{"formula": "IrCoAl2", "sg": "Fm-3m", "xc": "r²SCAN", "volume [A^3/atom]": 12.5}